First-principles data

When HfO$_8$Zr$_3$ (space group P$\bar{4}$2m) (+1% biaxial strain in the (001) plane) is calculated with PET-OMat-S (machine-learned potential), the V/N is 12 Å^3/atom.

We ran HSE06 on In2PAs (space group P-4m2) (at 0.5 GPa) and found that its calculated minimum vertical band gap is 1.009 eV.

We ran PBEsol on Al$_2$CaO$_6$Zr (space group R32) (at 4.5 GPa) and found that its a-axis length is 5.176 Å, its cell length c is 12.40 Å, its density is 4.870 g cm⁻³ and its avg. NN distance r$_{NN}$ is 1.920 Å.

When BiO$_6$Pb$_2$Sc (space group Amm2) is calculated with PBE, the density is 8.364 g cm⁻³, the avg. NN distance r$_{NN}$ is 2.146 Å, the a-axis length is 8.383 Å, the b-axis lattice constant is 5.978 Å, the cell length c is 6.057 Å and the mean bond length between the Bi site and its 4 nearest neighbours is 2.098 Å.

We ran GFN1-xTB (tight binding) on MoS$_4$W (space group P$\bar{6}$m2) (at 6 GPa) and found that its V/N is 16 Å^3/atom.

We ran PET-OMat-S (machine-learned potential) on Al$_2$CoNi (space group Cmmm) and found that its formation enthalpy is -0.6 eV atom⁻¹.

We ran PBEsol on Ge$_4$SiSn$_3$ (space group P$\bar{4}$3m) (+2.4% biaxial strain in the (001) plane, other dimensions held) and found that its density of electronic states g(E) within roughly 0.2 eV on either side of the Fermi level is 0.045 states/eV per atom, its energy relative to the unstrained structure is 11.36 meV per atom and its average of the two in-plane principal stresses (tension taken as positive) is 2.817 GPa.

We ran rev-vdW-DF2 on HfTe2 (space group P-3m1) (-1% biaxial strain in the (0001) plane) and found that its density of electronic states g(E) within roughly 0.2 eV on either side of the Fermi level is 0.247 states/eV per atom, its Fermi velocity averaged over the Fermi surface is 4.601 10⁵ m/s, its energy relative to the unstrained structure is 1.858 meV per atom and its average of the two in-plane principal stresses (tension taken as positive) is -0.922 GPa.